Task: estimate the PBEsol result for the band of the B-Cl stretch of Cl bonded to B (mixed with the Si-B stretch of B bonded to two Cl and Si; one mode per cell) at the reacting site after the step BCl3(g) → BCl2* + Cl* (at the two atoms of one dimer (bare Si and bare Si)) on otherwise H-covered Si(001)-2×1 (2.4 nm² cell) (remark: the product may have lower forms).
Answer: harmonic vibrational wavenumber ν̃ 847 cm-1